With PBEsol, we obtain for K2ScInO4 (P2/m) a calculated band-gap energy of 2.95 eV.
With PBE0-1/3, we obtain for MgCd3SeTe3 (Pmm2) (-1% [010] uniaxial strain) a calculated band-gap energy of 2.89 eV.
Calculations on Pd5AgS (P4/mmm) with PBEsol yield a calculated band-gap energy of 0.00 eV.
In experiments on V2CuS4 (spinel, Fd-3m), the band gap is 0 eV (a metal, no gap). Calculations on V2CuS4 (Imm2) with HSE06 yield a calculated band-gap energy of 0.00 eV.
Calculations on WNbCSn (P-3m1) with HSE06 yield a calculated band-gap energy of 0.00 eV.
As measured, ZnHOF (Pna21) has an optical gap of 3.6 eV (298 K, direct transition assumed, UV-Vis Tauc plot). With HSE06, we obtain for ZnHOF (Cm) a calculated band-gap energy of 5.15 eV.
With PBEsol+DMFT, we obtain for Co3Cu (Immm) a calculated band-gap energy of 0.00 eV.
With LDA, we obtain for Al6PAs5 (C222) (-1.5% biaxial strain in the (001) plane) a calculated band-gap energy of 1.19 eV.
With HSE06, we obtain for RuRhPtAl3 (Amm2) (under biaxial strain of -1.5% in the (001) plane) a calculated band-gap energy of 0.00 eV.
As measured, unstrained ZnTe (F-43m) has a band gap of 2.26 eV (298 K). Calculations on ZnTe (F-43m) (+2.4% [001] uniaxial strain) with revTPSS yield a calculated band-gap energy of 1.45 eV.
Calculations on SrCaNBr (P-3m1) with PBE0 yield a calculated band-gap energy of 3.83 eV.
With CAM-B3LYP, we obtain for ordered Hg0.25Mg0.75Te (Amm2) (-2% [001] uniaxial strain) a calculated band-gap energy of 4.18 eV.
Calculations on Ba2PtZn (Amm2) with HSE06 yield a calculated band-gap energy of 0.00 eV.
With HSE06+D3(BJ), we obtain for Sb2OS2 (Cmc21) a calculated band-gap energy of 1.27 eV.
Calculations on Ir4As4TeSe3 (R3) with HSE06 yield a calculated band-gap energy of 1.83 eV.
With HSE06, we obtain for TiFe4S4 (I4/m) (remark: doubtful) a calculated band-gap energy of 0.00 eV.
Calculations on PbCdSn2Se4 (P2/m) (+1.5% uniaxial strain along [100], other dimensions held) with LDA yield a calculated band-gap energy of 0.00 eV.
With HSE06, we obtain for Cd3MgS3Te (R3m) a calculated band-gap energy of 1.99 eV.
Calculations on ZrIrCoAl (F-43m) (under biaxial strain of +1.2% in the (001) plane) with PBEsol+SOC yield a calculated band-gap energy of 0.00 eV.
With WC, we obtain for ZrTi3Si4 (Cm) (-2% uniaxial strain along [100]) a calculated band-gap energy of 0.00 eV.
With PBEsol, we obtain for Nb3CrC4 (Pm-3m) (under biaxial strain of -2% in the (001) plane) a calculated band-gap energy of 0.00 eV.
With WC, we obtain for Sr4SnTe5 (I4/mmm) (+1.5% [001] uniaxial strain) a calculated band-gap energy of 0.85 eV.
Calculations on Pb2CaSbBr2Cl (P4/mmm) with MS1 yield a calculated band-gap energy of 0.00 eV.
Calculations on LiAgGa2Te4 (I-4) with PBEsol+D3(BJ) yield a calculated band-gap energy of 0.99 eV.